La2ScPt7P3 (lanthanum scandium platinum phosphide) (I-4m2) by r²SCAN => unscreened plasma frequency 3.01 eV, r.m.s. Fermi speed 4.36 ×10⁵ m/s, ρλ 25.1 ×10⁻¹⁶ Ω m², lowest free-carrier plasma energy 1.90 eV, largest intraband plasma frequency 3.43 eV, best-axis ρλ 19.3 ×10⁻¹⁶ Ω m²
TaNb2C2 (tantalum niobium carbide) (Immm) by r²SCAN => Nb–C nearest-neighbor distance 2.14 Å, Ta–C nearest-neighbor distance 2.20 Å
Rb2RuCl5F (I4mm) by r2SCAN+rVV10 => net magnetization 0.00 μB/atom
intermetallic HfV6Sn4 (R-3m) by r²SCAN => occupation n_5d per Hf atom 3.2, mean energy of the filled hafnium 5d states measured from the Fermi level -2.44 eV, occupation n_3d per V atom 4.0, mean energy of the filled vanadium 3d states measured from the Fermi level -1.67 eV, occupation n_5s per Sn atom 1.3, mean energy of the filled tin 5s states measured from the Fermi level -8.35 eV
MnPaSe3 (manganese protactinium selenide) (Cmcm) by r²SCAN => occupation n_3d per Mn atom 5.3, barycentre of the filled part of the Mn 3d band referenced to the valence band edge Ev -3.81 eV, occupation n_6d per Pa atom 2.5, occupation n_5f per Pa atom 1.8, barycentre of the filled part of the Pa 5f band referenced to the valence band edge Ev -1.42 eV, occupation n_4p per Se atom 4.6
Mg30ZnVO32 (magnesium zinc vanadium oxide) (P4/mmm) by r2SCAN+U => density-of-states mass of conduction electrons 0.26 m_0, Nc at room temperature 3.4e+18 cm⁻³, ΔE to next CB (same spin) 1.62 eV, energy separation to the opposite-spin conduction band minimum 0.04 eV, density of states effective mass of holes 26 m_0, valence-band effective DOS at room temperature 3.3e+21 cm⁻³
CaMnPd6 (P4/mmm) by r²SCAN => ΔEf -0.43 eV/atom
Li2UI6 (lithium uranium iodide) (P-31m) by r2SCAN+rVV10 => effective mass of holes in the a–b plane 11 m_0, hole eff. mass (c direction) 16 m_0
Ba4Ir (Fdd2) by r²SCAN => average volume per atom 51.7 Å3/atom
SiO2 (C2/c) by r²SCAN => ΔEf -3.00 eV/atom [experiment: SiO2 (alpha, P3121): formation enthalpy -910.94 kJ/mol (298 K)]
Li8CeSe6 (lithium cerium selenide) (R-3) by r²SCAN => Li–Se nearest-neighbor distance 2.52 Å, Ce–Se nearest-neighbor distance 2.85 Å
intermetallic VPd7 (I4/mmm) by r²SCAN => average Bader charge of V 1.32 e, average Bader charge of Pd -0.19 e